Simulation summary

Formula	Symmetry	System	Functional	Remark	Result
amorphous Al$_{2}$O$_{3}$ with 7.2×10¹⁴ OH/cm²	-	reaction O-H* + MoO2Cl2 → O-MoO2Cl* + HCl at a full inhibitor layer of butylphosphonic acid (bound by BuPO3H2 + OH* → PC4H10O3* + H2O; 5.4 per nm²), 1.11 nm² periodic slab, gas held at 10 Pa	transition-state theory on rev-vdW-DF2//r2SCAN+rVV10	not checked against measurements; from a constrained structure, not a true saddle; one patch of a glass that a learned potential made; the reference layer relaxed to a lower form; the slab has a lower form; with estimated vibrations	log10 of the rate constant of the reaction from the adsorbed state in s⁻¹ (400 °C) -31.2
interstitial C at the coincidence interface of Al3Sc(111) with Ru(0001)	-	one solute atom per 0.87 nm², matched at 3:13 surface cells, rotated by 16.1°, Ru strained by 2.7% and 2.7%	DFT-r2SCAN	not checked against measurements; an idealized interface, with no sites tried inside the Ru; the conductor would break within itself first	free-surface segregation energy from an interstitial site in bulk Al3Sc (negative if bound) (solute on the Al3Sc fracture surface) -0.67 eV
gas-phase reaction HfCp2Cl2 + HOSiH2OSiH2OH → Hf(OSiH2OSiH2OH)CpCl2 + CpH	-	second reactant: a molecular model of a pair of neighbouring silanols; surface modeled: silica	transition-state theory with Eckart tunneling on ωB97M-V//ωB97X-D3(BJ)	not checked against measurements; a proton relay through the neighboring OH wasn't searched, and can be far lower	log10 of the rate constant in cm³ molecule⁻¹ s⁻¹ (100 °C, high-pressure limit) -22.6; log10 of the rate constant in cm³ molecule⁻¹ s⁻¹ (200 °C, high-pressure limit) -21.5; log10 of the rate constant in cm³ molecule⁻¹ s⁻¹ (300 °C, high-pressure limit) -20.7; log10 of the rate constant in cm³ molecule⁻¹ s⁻¹ (400 °C, high-pressure limit) -20.1
β-Si$_{3}$N$_{4}$	#176	native Si interstitial, charge -3, spin 1/2, about C3h symmetry, nucleus: Si with 4 N at 1.81 to 1.94 Å and 1 Si at 2.34 Å, 2.34 Å from the atom with the most spin, mean of 3 alike	PBEsol on HSE06 geometries	the isotropic part lacks core polarization	isotropic ²⁹Si hyperfine coupling a 25.9 MHz; axial ²⁹Si hyperfine coupling b (A∥ = a + 2b) 1.07 MHz
C54 TiSi$_{2}$	-	Ti-vacancy-assisted migration of Ti-site In, path: the lowest for long-range travel along one line	DFT-PBEsol	a rival form or path lies close; not checked against measurements	lowest principal value of the saddle's elastic dipole less the ground state's orientation average (positive if it expands the crystal) -1.1 eV; middle principal value of the saddle's elastic dipole less the ground state's orientation average (positive if it expands the crystal) 9.1 eV; highest principal value of the saddle's elastic dipole less the ground state's orientation average (positive if it expands the crystal) 16.6 eV
nitrogen-on-oxygen substitutional defect in InGaZnO$_{4}$ (amorphous, low density, 5.24 g/cm³)	-	mean across sites, E$_{F}$ at CBM, reservoirs ½N$_{2}$ and ½O$_{2}$	HISS	a learned potential made the glass; not checked against measurements, and a related check on crystals missed	formation energy (charge +1) 6.57 eV; formation energy (charge -1) 3.64 eV
Cl on O's site in amorphous In-Ga oxide (In:Ga = 2:1)	-	at an O site originally bonded to Ga at 1.85 Å, In at 2.07 Å, In at 2.11 Å, Fermi level at the conduction band minimum, against ½Cl2 and ½O2	DFT-r2SCAN	a learned potential made the glass; not checked against measurements; one site in one model; may include the glass's own relaxation; in a larger cell the conduction band may take its electrons	formation energy (charge -1) 5.27 eV
amorphous InGaZn$_{4}$O$_{7}$ capped with amorphous Al$_{2}$O$_{3}$	-	O atom (bonded to 2 Al at 1.79 to 1.83 Å and 1 Zn at 2.11 Å; 4.1 Å from the defect's centre; 0.6 Å into the amorphous Al2O3 from the interface) at an O vacancy with 2 N in place of 2 O beside it (charge +2; 1.2 Å into the amorphous Al2O3 from the interface) in a stack	PBEsol ΔSCF on HSE06 geometries	atoms' shifts narrowly missed their lab check; one small model of the interface; includes a wider rearrangement of the stack; includes this model's interface dipole	core-level O 1s binding-energy shift (relative to the mean line inside the amorphous InGaZn4O7 without the defect) 0.97 eV; initial-state part of the O 1s shift (relative to the mean line inside the amorphous InGaZn4O7 without the defect) 0.15 eV; final-state (screening) part of the O 1s shift (relative to the mean line inside the amorphous InGaZn4O7 without the defect) 0.82 eV
AlH3(N(CH3)3) adsorbed on Al/Ni-terminated NiAl(110) precovered with 1.2 iPr-amd per nm²	-	1.64 nm² cell, iPr-amd: N,N'-diisopropylacetamidinate	rev-vdW-DF2	this method missed its lab check on clean surfaces	adsorption energy (negative if bound) -1.63 eV
Al	Fm-3m	randomly placed Si atoms on Al sites, 12.0 per 100 lattice sites	DFT-PBEsol	-	shortest distance from Si to the nearest Si 2.73 Å; shortest distance from Si to the nearest Al 2.71 Å; shortest distance from Al to the nearest Al 2.74 Å
clean Mo(110)	-	WF6 adsorbed, 1.12 nm² supercell	r2SCAN+rVV10	the adsorbed molecule has a nearly broken bond	shortest distance from the molecule's W to the surface's Mo 2.88 Å; shortest distance from the molecule's F to the surface's Mo 2.18 Å; elongation of the molecule's most stretched W-F bond on adsorption 23 %; net Bader charge of the adsorbed molecule -1.96 e
gaseous (3-dimethylaminopropyl)dimethylindium (InMe2(dmp))	-	C atom (bonded to 3 H and In; one of 2 alike), isolated molecule	r2SCAN+rVV10	-	bond length C-H 1.09 Å; bond length C-In 2.18 Å
Ge(100)-(2×1)-H phase with all dimers doubly occupied as H–Ge–Ge–H	-	band of the C-H stretch of CH2 bonded to C and N (the higher in wavenumber of 2 such; one mode per cell) at the reacting site after the step Ge-H* + Hf(NEtMe)4 → Ge-Hf(NEtMe)3* + HNEtMe, cell area 1.3 nm²	DFT-PBEsol	the product may have lower forms	harmonic wavenumber 2969 cm-1
amorphous MgAl2O4	-	reaction Mg-O + H2O → Mg-OH + H-O of one molecule with one Mg-O bond, mean over 3 typical bonds	r2SCAN on r2SCAN+rVV10 geometries	the same calculation in r2SCAN+rVV10 missed its lab check on reaction energies; a learned potential made the glass; the search is unsure in glasses with a metal; at some sites the attacked bond doesn't fully break	reaction energy (from the free gas and the empty glass, negative if favourable) 0.76 eV
wurtzite AlN with Mg on 25% of the cation sites and Ta on 12.5% of the cation sites	-	(0001) film at -1% biaxial strain, one quasi-random Al30Mg12Ta6N48 cell	r2SCAN+rVV10	not checked against measurements	lattice constant a 3.185 Å; lattice constant c 5.097 Å
bare Ru(0001)	-	reaction HfCl4 → HfCl3* + Cl* at a full inhibitor layer of acetic acid (bound by AcOH → C2H3O2* + ½ H2; 7.6 per nm²), less one molecule per cell,, 1.57 nm² cell, gas at 10 Pa	transition-state theory on optB88-vdW//r2SCAN+rVV10	not checked against measurements; the inhibitors move aside, over an unknown barrier; with estimated vibrations	log10 of the rate constant of the reaction from the adsorbed state in s⁻¹ (250 °C) 4.2
the gas-phase dissociative ionization e⁻ + Rh(acac)(CO) → Rh(CO) + acac⁺ (rearranged) + 2 e⁻	-	acac: acetylacetonato	ωB97M-V//ωB97X-D3(BJ)	not checked against measurements	thermochemical threshold energy at 0 K 11.60 eV
gaseous GaMe3(OMe2)	-	-	PBE0-D3(BJ)	-	Ga-C distance (centre to ligand) 1.976 Å; Ga-O distance (centre to ligand) 2.229 Å; intrinsic atomic orbital charge on the central Ga 0.87 e; Bader charge on the central Ga 1.39 e
first TS in the Ge-Si bond-breaking reaction of NH$_{2}$O⁻(aq) with the SiGe model cluster Ge(SiH$_{3}$)(OH)$_{2}$-SiH$_{3}$	-	3 further explicit waters, etchant at 1 mol/L, associative path; at this point: Ge-O forms and H transfer	ωB97M-V/SMD//B3LYP-D4	-	Ge-Si Wiberg bond order (bond to the leaving group) 0.94; intrinsic atomic orbital charge on the central Ge 0.85 e; intrinsic atomic orbital charge on the leaving Si 0.40 e; Ge-O Wiberg bond order (forming bond) 0.05
first intermediate in the aqueous cleavage of the Si-F bond of Si(OSiH3)3-F (a cluster model of fluorinated SiO2) by water (helped by NH4⁺)	-	3 further explicit waters, etchant at 1 mol/L, associative path; at this point: adduct	B3LYP-D4/C-PCM	-	Si-F distance (bond to the leaving group) 1.727 Å
clean Cu(111)	-	RuO4 adsorbed on a full inhibitor layer of diethyl sulfide (bound by Et2S → C4H9S* + ½ H2; 2.7 per nm²), 1.48 nm² supercell	r2SCAN+rVV10	the inhibitors move aside, over an unknown barrier	shortest distance from the molecule's O to the surface's Cu 1.97 Å; height of the precursor's Ru above the undisturbed layer's top heavy atom -1.3 Å; net Bader charge of the adsorbed molecule -2.14 e
the gas-phase reaction Sr(dmap)2 + H2O → Sr(OH)(dmap) + Hdmap	-	dmap: 1-dimethylamino-2-propoxo	ωB97M(2)//PBE0-D3(BJ)	not checked against measurements	reaction enthalpy at 298 K 45.7 kJ/mol
gaseous Hf(NCO)2	-	name: bis(isocyanato)hafnium	ωB97X-D3(BJ)	-	Hf-N distance (center to ligand) 2.028 Å; N-Hf-N angle 149 degrees
reaction Al(C2H5)3Cl* + TiCpCl2* → Ti(C2H5)CpCl2* + Al(C2H5)2Cl* on Al-terminated γ-TiAl(110)	-	-	r2SCAN+rVV10//rev-vdW-DF2	this method puts whole depositions too far uphill; the energy of spin polarization is rev-vdW-DF2's; the slab's lower magnetic state isn't used	reaction energy (each species adsorbed separately) 0.02 eV